crystal; symmetry; case; theory; result
AgCoF3; Pm-3m; start: HSE06; spin-polarised G0W0 from HSE06 (with PBEsol+U's spin-orbit coupling added); "band gap by G0W0 from HSE06 with spin-orbit coupling 3.61 eV; splitting of the conduction edge between the spins by G0W0 from HSE06 with spin-orbit coupling 0.00 eV"
CrO; No. 5; start: HSE06; spin-polarised G0W0 from HSE06 (with PBE+U's spin-orbit coupling added); "band gap by G0W0 from HSE06 with spin-orbit coupling 3.31 eV; splitting of the conduction edge between the spins by G0W0 from HSE06 with spin-orbit coupling 0.00 eV; margin from the conduction edge up to the lowest empty d level by G0W0 from HSE06 with spin-orbit coupling 0.00 eV"
ZnMnO₂; No. 122; start: HSE06; spin-polarised G0W0 from HSE06 (with PBE+U's spin-orbit coupling added); "band gap by G0W0 from HSE06 with spin-orbit coupling 2.95 eV; splitting of the conduction edge between the spins by G0W0 from HSE06 with spin-orbit coupling 0.00 eV"
CoF₂; No. 136; start: HSE06; spin-polarised G0W0 from HSE06 (with PBEsol+U's spin-orbit coupling added); "band gap by G0W0 from HSE06 with spin-orbit coupling 6.98 eV; splitting of the conduction edge between the spins by G0W0 from HSE06 with spin-orbit coupling 0.00 eV; margin from the conduction edge up to the lowest empty d level by G0W0 from HSE06 with spin-orbit coupling 0.82 eV"
MnAl2O4 spinel; Fd-3m; start: HSE06; spin-polarised G0W0 from HSE06 (with PBEsol+U's spin-orbit coupling added); "band gap by G0W0 from HSE06 with spin-orbit coupling 6.02 eV; splitting of the conduction edge between the spins by G0W0 from HSE06 with spin-orbit coupling 0.00 eV; margin from the conduction edge up to the lowest empty d level by G0W0 from HSE06 with spin-orbit coupling 1.71 eV"
NiMnO₂; No. 166; start: HSE06; spin-polarised G0W0 from HSE06 (with PBEsol+U's spin-orbit coupling added); "band gap by G0W0 from HSE06 with spin-orbit coupling 3.79 eV; splitting of the conduction edge between the spins by G0W0 from HSE06 with spin-orbit coupling 0.00 eV; margin from the conduction edge up to the lowest empty d level by G0W0 from HSE06 with spin-orbit coupling 0.64 eV"
cubic Rb₂KFeF₆; -; start: HSE06; spin-polarised G0W0 from HSE06 (with PBE+U's spin-orbit coupling added); "band gap by G0W0 from HSE06 with spin-orbit coupling 8.45 eV; splitting of the conduction edge between the spins by G0W0 from HSE06 with spin-orbit coupling 1.16 eV; margin from the conduction edge up to the lowest empty d level by G0W0 from HSE06 with spin-orbit coupling 0.00 eV"
wurtzite MnO; No. 186; start: HSE06; spin-polarised G0W0 from HSE06 (with PBE+U's spin-orbit coupling added); "band gap by G0W0 from HSE06 with spin-orbit coupling 2.63 eV; splitting of the conduction edge between the spins by G0W0 from HSE06 with spin-orbit coupling 0.00 eV; margin from the conduction edge up to the lowest empty d level by G0W0 from HSE06 with spin-orbit coupling 3.48 eV"